Compound & Space group & Method & Result & expt. \\
\hline
trigonal O$_{11}$Si$_{2}$Ta$_{6}$ & No. 164 & DFT-HSE06 & calculated E$_{g}$ (direct) 0.97 eV & - \\
monoclinic AgBi$_{5}$S$_{8}$ (silver bismuth sulfide) & No. 12 & DFT-HSE06 & calculated E$_{g}$ (direct) 0.81 eV & - \\
tetragonal silver(I) iodide & No. 129 & DFT-HSE06 & calculated E$_{g}$ (direct) 2.38 eV & AgI (wurtzite, P63mc): band gap = 2.8 eV (300 K) \\
orthorhombic AgAsS & No. 62 & DFT-HSE06 & calculated E$_{g}$ (direct) 0.71 eV & - \\
orthorhombic LiInSb$_{4}$ (lithium indium antimonide) & No. 22 & DFT-HSE06 & calculated E$_{g}$ (direct) 1.37 eV & - \\
cubic AuCsSiTe$_{3}$ & No. 198 & DFT-HSE06 & calculated E$_{g}$ (direct) 1.93 eV & - \\
Li2HgGeTe4 & I-42m & HSE06+D3 & calculated E$_{g}$ (direct) 1.35 eV; D$_{calc}$ 5.75 g/cm³ & - \\
orthorhombic BaNb$_{2}$Te$_{4}$ (barium niobium telluride) & No. 57 & DFT-HSE06 & calculated E$_{g}$ (direct) 0.94 eV; D$_{calc}$ 6.46 g/cm³; signed distance to the hull of all other phases (positive above) 80 meV per atom & - \\
monoclinic Na$_{3}$PaO$_{4}$ (sodium protactinium oxide) & No. 13 & DFT-HSE06 & calculated E$_{g}$ (direct) 5.28 eV & - \\
monoclinic ordered Mg$_{0.5}$Hg$_{0.5}$Sb & No. 14 & DFT-r2SCAN & calculated E$_{g}$ (direct) 0.35 eV & - \\
orthorhombic MnTiO$_{4}$ (manganese titanium oxide) & No. 65 & r²SCAN+U & calculated E$_{g}$ (direct) 1.25 eV & - \\
rhombohedral BaSnIr$_{2}$O$_{6}$ (barium tin iridium oxide) & No. 148 & DFT-HSE06 & calculated E$_{g}$ (direct) 3.04 eV; D$_{calc}$ 7.72 g/cm³; signed distance to the hull of all other phases (positive above) 20 meV per atom & - \\